LAK on r²SCAN geometries gives a Zn atom (neighbours O at 1.94, 1.99, 2.06 and 2.24 Å; H at 1.66 Å; nearest metal Zn at 2.76 Å; 1.66 Å from the defect) at interstitial H (charge 0; as H on metal; nearest metals Zn at 1.7 Å, Zn at 1.8 Å, In at 2.8 Å, Zn at 2.9 Å and Zn at 3.3 Å) in a-InZnO (In:Zn = 1:2) (remark: a learned potential made the glass; the structure isn't a minimum in HSE06; this form is never the stable one in HSE06) a l = 0 component of the spin population in the atom's PAW augmentation sphere of -0.004 electrons, an α minus β p-electron population in the atom's PAW sphere of 0.004 electrons and a local d spin magnetization in the PAW sphere of 0.060 electrons. r²SCAN+rVV10 predicts that zinc blende GaN with Ti on 12.5% of the cation sites and compensating vacancies on 4.17% of the cation sites (stress-free, one quasi-random Ga40Ti6N48 cell) (remark: not checked against measurements) has a unit-cell edge length a of 4.504 Å. RPBE//rev-vdW-DF2 gives cyclo-C(CH2CH3)(O)CHCHCHCH adsorbed on Rh(211) (remark: the same calculation in rev-vdW-DF2 missed its lab check) a ΔE_f (vs. CH4(g), H2O(g), H2(g)) of 8.30 eV. HSE06 hybrid DFT gives an interstitial O2 molecule in amorphous InGaZnO4 (cooled at 3 K/ps) (at a site beside a void where it rests at charge 0 as a triplet O2 molecule, with O bonded to Zn at 2.25 Å, and O bonded to In at 2.52 Å, Fermi level at the conduction band minimum, against O2 gas) (remark: a learned potential made the glass; not checked against measurements, and a related check on crystals missed; without dispersion; one site in one model) an E_form, charge state 0 of 1.37 eV, an E_form, charge state -1 of 0.39 eV and an E_form, charge state -2 of -0.06 eV. HSE06 hybrid DFT gives the As–vacancy pair in silicon (charge 0, spin 1/2, about Cs symmetry, nucleus: Si with 4 Si at 2.36 Å, 3.82 Å from the atom with the most spin) (remark: the isotropic part lacks core polarization) a ²⁹Si a_iso of -27.1 MHz and an anisotropic HF interaction constant b for ²⁹Si (defined by A∥ = a + 2b) of -4.87 MHz. r²SCAN+rVV10 predicts that the band of the symmetric Al-O stretch of O bonded to two Al and Hf (mixed with the Hf-O stretch of O bonded to two Al and Hf; skeletal bend at Al bonded to six O; one mode per cell) at the reacting site after the step O-H* + Hf(OMe)4 → O-Hf(OMe)3* + MeOH on hydroxylated α-Al2O3(0001) surface with 15.3 bridging OH groups per nm² (lateral cell size 1.4 nm²) (remark: the product may have lower forms; less sure, as it couples to atoms that were held) has a relative contribution of the named vibration to the band of 32 %. r²SCAN+rVV10//rev-vdW-DF2 gives the reaction SiH2OC(CH3)(CHC(CH3)(O))* → acac* + SiH2* on Ru(0001) (acac: acetylacetonate) (remark: the same calculation in rev-vdW-DF2 missed its lab check) a barrier height from the adsorbed reactant to the transition state of 0.56 eV. ωB97M(2)//PBE0-D3(BJ) predicts that the gas-phase reaction SiCl3OCH(CH3)2 → SiCl3OCHCH3 + CH3 (remark: not checked against measurements) has a molar enthalpy of reaction at 298 K of 380.4 kJ/mol. DFT (PBEsol) predicts that perovskite SrTiO3 with 1 La for Sr and 1 Ga for Ti in 8 formula units (one quasi-random cell, stress-free) (remark: not checked against measurements) has a formation energy relative to 0.875 perovskite SrTiO3 + 0.125 perovskite LaGaO3 of 1.5 meV per formula unit. a collision-limit estimate on CCSD(T)//PBE0-D3(BJ) predicts that the gas-phase reaction GaCl2(NiPr2) → GaCl2 + NiPr2 (remark: not checked against measurements) has a log10 of the upper limit to the high-pressure-limit rate constant (s⁻¹) at 200 °C of -15.2, a log10 of the upper limit to the high-pressure-limit rate constant (s⁻¹) at 300 °C of -9.0 and a log10 of the upper limit to the high-pressure-limit rate constant (s⁻¹) at 400 °C of -4.7. RPBE//rev-vdW-DF2 gives P adatom layer on NiAl(110) terminated by both Al and Ni atoms (simulation cell of 0.94 nm² in the surface plane) (remark: not checked against measurements) an integral formation energy per adsorbate at 1.1 nm⁻², PH3(g)/H2(g) references of -0.68 eV, an integral formation energy per adsorbate at 4.3 nm⁻², PH3(g)/H2(g) references of -0.67 eV, an integral formation energy per adsorbate at 6.4 nm⁻², PH3(g)/H2(g) references of -0.51 eV, an integral formation energy per adsorbate at 8.5 nm⁻², PH3(g)/H2(g) references of -0.42 eV, an integral formation energy per adsorbate at 10.7 nm⁻², PH3(g)/H2(g) references of -0.31 eV and an integral formation energy per adsorbate at 12.8 nm⁻², PH3(g)/H2(g) references of -0.22 eV. RPBE-D3//r²SCAN+rVV10 gives SbI3 on hydroxylated α-cristobalite SiO2(101) with 4.9 Q3 silanols per nm² (coverage 0.61 × 10¹⁴ cm⁻², molecular state) (remark: the same calculation in r2SCAN+rVV10 missed its lab check) an adsorption energy E_ads (negative = exothermic) of -0.65 eV.